{"compound": "GaAlNSb", "space_group": "Pmm2", "method": "GGA-PBE", "D(E) averaged from about 0.2 eV below to about 0.2 eV above E_F [states/eV per atom]": 0.309, "mean magnitude of the group velocity on the Fermi surface [10⁵ m/s]": 7.333}
{"compound": "TiGeSi", "space_group": "Fdd2", "method": "AM05", "D(E) averaged from about 0.2 eV below to about 0.2 eV above E_F [states/eV per atom]": 0.372}
{"compound": "Ir3Pb", "space_group": "Pm-3m", "method": "DFT-LDA", "D(E) averaged from about 0.2 eV below to about 0.2 eV above E_F [states/eV per atom]": 1.395}
{"compound": "NbReS₂Se₂", "space_group": "R3m", "system": "under an applied pressure of 1 GPa", "method": "GGA-PBE", "D(E) averaged from about 0.2 eV below to about 0.2 eV above E_F [states/eV per atom]": 0.549}
{"compound": "Ba₂AuSbS₄", "space_group": "Pmmm", "system": "under an applied pressure of 0.5 GPa", "method": "r2SCAN+D3(BJ)", "remark": "doubtful", "D(E) averaged from about 0.2 eV below to about 0.2 eV above E_F [states/eV per atom]": 0.267}
{"compound": "L12 ZrIr₃", "space_group": "Pm-3m", "method": "r²SCAN", "D(E) averaged from about 0.2 eV below to about 0.2 eV above E_F [states/eV per atom]": 0.634, "mean magnitude of the group velocity on the Fermi surface [10⁵ m/s]": 5.334}
{"compound": "L10 NiZn", "space_group": "P4/mmm", "system": "uniaxial strain ∥ [110]: +1%, transverse dimensions constant", "method": "GGA-PBEsol", "D(E) averaged from about 0.2 eV below to about 0.2 eV above E_F [states/eV per atom]": 0.319}
{"compound": "InGaAsSb", "space_group": "P3m1", "system": "biaxial ε_∥ = +1.6%, (10-10) plane", "method": "RPBE", "D(E) averaged from about 0.2 eV below to about 0.2 eV above E_F [states/eV per atom]": 0.091}